trigonal CdBa2S3 [P-3m1, No. 164] by TASK -> CBM effective mass 0.48 m_0
tetragonal ZnSe [P42/mnm, No. 136] by GLLB-SC -> CBM effective mass 0.13 m_0; vs measured: ZnSe (F-43m): electron mass 0.14 m_e (298 K)